DFT-PBE predicts that zirconium(III) nitride (ZrN) (No. 194) (-2% uniaxial strain along [1-100]) (remark: doubtful) has an average Fermi velocity of 4.619 10⁵ m/s.
DFT-r2SCAN gives CdSiSb2 (No. 123) (remark: doubtful) an average Fermi velocity of 9.481 10⁵ m/s.
r2SCAN+rVV10 predicts that rock-salt germanium carbide (No. 225) has an average Fermi velocity of 7.175 10⁵ m/s.
WC predicts that TiVMnFe (No. 99) (at 2.5 GPa) has an average Fermi velocity of 3.645 10⁵ m/s.
DFT-PBEsol predicts that ordered Hf0.5Ti0.5N (No. 187) (remark: doubtful) has an average Fermi velocity of 4.235 10⁵ m/s.
DFT-PBEsol predicts that HfNbN2 (No. 123) (on the lattice of HfZrN2) (remark: doubtful) has an average Fermi velocity of 8.127 10⁵ m/s.
DFT (LDA) predicts that B2 IrAl (No. 221) (at 2 GPa) has an average Fermi velocity of 4.748 10⁵ m/s.
PBE+D3(BJ) gives ordered Sn0.5Ge0.5 (No. 194) (remark: doubtful) an average Fermi velocity of 10.31 10⁵ m/s.
LAK gives AgIn2N (No. 123) (remark: doubtful) an average Fermi velocity of 4.628 10⁵ m/s.
rev-vdW-DF2 predicts that AgCuSn2 (No. 99) (remark: doubtful) has an average Fermi velocity of 8.762 10⁵ m/s.
LAK predicts that Cd2Bi (No. 191) (on the lattice of In2Bi) has an average Fermi velocity of 8.270 10⁵ m/s.
DFT-PBE predicts that PdAu (No. 166) (+0.5% biaxial strain in the (0001) plane) has an average Fermi velocity of 5.002 10⁵ m/s.
optB86b-vdW predicts that silver gallate (AgGaO2) (No. 123) has an average Fermi velocity of 1.997 10⁵ m/s.
DFT-PBE gives ordered Nb0.5Ta0.5Si (No. 65) an average Fermi velocity of 7.363 10⁵ m/s.
DFT-PBEsol gives Ta3Sn (Pm-3m) (remark: doubtful) an average Fermi velocity of 3.091 10⁵ m/s.
DFT-r2SCAN gives MgRh (No. 221) (on the lattice of MgAg) an average Fermi velocity of 5.861 10⁵ m/s.
DFT-PBEsol gives InGaNSb (No. 156) (-0.5% biaxial strain in the (0001) plane) (remark: doubtful) an average Fermi velocity of 4.527 10⁵ m/s.
DFT-r2SCAN predicts that TiCo2Hg (No. 225) has an average Fermi velocity of 2.830 10⁵ m/s.
DFT-PBEsol gives CdCoO2 (No. 166) (+3.6% biaxial strain in the (0001) plane, other dimensions held) an average Fermi velocity of 0.784 10⁵ m/s, a spin polarisation of the electronic states near the Fermi level of -98.33 % and a largest on-site spin moment of 2.537 μ_B.
PBE+SOC gives indium monoarsenide (InAs) (No. 123) (on the lattice of InSb) (remark: doubtful) an average Fermi velocity of 9.961 10⁵ m/s.
TPSS predicts that 4H-gold (No. 194) (-1.5% uniaxial strain along [0001]) has an average Fermi velocity of 13.09 10⁵ m/s.
DFT-PBEsol gives AgNiCu2 (No. 99) (on the lattice of CoNiCu2) an average Fermi velocity of 6.007 10⁵ m/s, a free-carrier plasma energy averaged over all directions of 6.802 eV, a ħω_p,ab of 6.876 eV, a Drude plasma energy ħω_p along the c axis of 6.651 eV, a direction-averaged ρλ of 7.257 10⁻¹⁶ Ω m² and a basal-plane ρλ of 6.742 10⁻¹⁶ Ω m².
revPBE gives copper(I) gallium oxide (CuGaO2) (No. 156) an average Fermi velocity of 1.309 10⁵ m/s and a largest on-site spin moment of 0.030 μ_B.
rSCAN gives L12 TiPd3 an average Fermi velocity of 2.668 10⁵ m/s, a Voigt–Reuss–Hill shear modulus of 95.13 GPa, a VRH-averaged elastic modulus E of 246.4 GPa, a C11 of 290.5 GPa, a C12 of 155.7 GPa and a C44 of 119.8 GPa.
DFT-PBEsol predicts that TlInNP (No. 160) (remark: doubtful) has an average Fermi velocity of 3.965 10⁵ m/s.
RPBE predicts that GaBNSb (No. 25) (at 6 GPa) (remark: doubtful) has an average Fermi velocity of 7.952 10⁵ m/s.
DFT-PBEsol gives bcc metallic silver an average Fermi velocity of 13.76 10⁵ m/s, a free-carrier plasma energy averaged over all directions of 9.276 eV, a direction-averaged ρλ of 8.124 10⁻¹⁶ Ω m² and a relative energy vs. the P63/mmc polymorph of 39.20 meV/atom. When Ag (Fm-3m) is measured, the plasma energy is 8.88 eV (Drude fit to reflectance).
DFT-r2SCAN predicts that PdIn (No. 164) (remark: doubtful) has an average Fermi velocity of 6.429 10⁵ m/s.
DFT (LDA) predicts that AlB2-type holmium diboride (-1% biaxial strain in the (0001) plane) has an average Fermi velocity of 0.549 10⁵ m/s and a largest on-site spin moment of 4.045 μ_B.
DFT-PBE predicts that L11 PtCu (R-3m) has an average Fermi velocity of 7.585 10⁵ m/s.
rSCAN gives ordered Ta0.5Nb0.5Ru (No. 123) (remark: doubtful) an average Fermi velocity of 4.076 10⁵ m/s.
TPSS gives LuPd2 (No. 139) (on the lattice of LuAg2) (remark: doubtful) an average Fermi velocity of 4.191 10⁵ m/s.